AlGa3Sb3Bi [Pmm2] was studied in PET-MAD-S 1.6 (machine-learned potential), where its ΔE_f equals -0.18 eV per atom.
monoclinic ordered PtPd3Si0.5Ge3.5 [No. 8] was studied in DFT-PBEsol, where its ΔE_f equals -0.54 eV per atom.
RbYCdAs2 [Cmc21] was studied in DFT-PBEsol, where its ΔE_f equals -0.69 eV per atom.
Within r2SCAN+SOC, tetragonal Ti2AgCu [No. 99] (remark: doubtful: it includes the strain energy of another functional's geometry) is found to have a ΔE_f of -0.08 eV per atom.
Within DFT-PBEsol, hexagonal LaCu2 [No. 191] is found to have a ΔE_f of -0.17 eV per atom.
Within DFT-r2SCAN, monoclinic Na2CeYSe4 [No. 12] (remark: doubtful: it includes the strain energy of another functional's geometry) is found to have a ΔE_f of -1.95 eV per atom.
Within PET-OMat-S (machine-learned potential), hexagonal LaZn3PbSi [No. 194] is found to have a ΔE_f of -0.02 eV per atom.
Within PET-MAD-S 1.6 (machine-learned potential), WMoC [P21/c] is found to have a ΔE_f of -0.10 eV per atom.